crystal, space group, case, functional, remark, "vertical PL energy, valence band hole captured by the defect at q = 0 [eV]", Franck-Condon photoionization energy for hole release from charge +1 [eV]
monoclinic HfO2, "P21/c, #14", "interstitial carbon atom, net spin moment: 1 μB for charge +1, 0 μB for charge 0", HISS, the host also self-traps holes; such values missed their lab check, 2.75, 6.03